r²SCAN gives the AlBa3O4F(111) surface [I4/mcm, #140] a specific surface energy of 0.80 J m-2.

r²SCAN predicts that the (401) surface of ZnAs6 [Cm] has a specific surface energy of 0.34 J m-2.

r²SCAN predicts that the NiAs-type BeSe(11-20) surface has a specific surface energy of 0.12 J m-2.

r²SCAN+rVV10 gives the (310) surface of ZnSb2 [Pna21] (remark: may be polar) a specific surface energy of 0.58 J m-2.

r²SCAN predicts that the (110) surface of Mo7Re4RuAl2 [P4/mmm] has a specific surface energy of 2.84 J m-2.

r²SCAN predicts that the BeRu4Ti2Si(103) surface [I41/amd, #141] has a specific surface energy of 2.52 J m-2.

r²SCAN+rVV10 gives the In3AsSe3(001) surface [Cm, #8] (remark: may be polar) a specific surface energy of 0.62 J m-2.

r²SCAN+rVV10 gives the VMgS2(110) surface [P4/mmm, #123] a specific surface energy of 0.77 J m-2.

r²SCAN+rVV10 gives the TiZrO4(111) surface [P21, #4] a specific surface energy of 1.45 J m-2.

r²SCAN+rVV10 gives the Cu4MgLi7Ge3Si(0001) surface [R3m, #160] a specific surface energy of 0.93 J m-2.

r²SCAN predicts that the (001) surface of TaWSi4 [P4/mmm] has a specific surface energy of 2.44 J m-2.

r²SCAN predicts that the (110) surface of Y11Fe12C18 [I-43m] has a specific surface energy of 2.29 J m-2.